DFT results

When full-Heusler SnMnRh2 is calculated with r²SCAN, the root-mean-square Fermi velocity is 6.87 10⁵ m/s, the plasma frequency along a is 4.84 eV, the plasma frequency along b is 4.84 eV and the plasma frequency along c is 4.84 eV.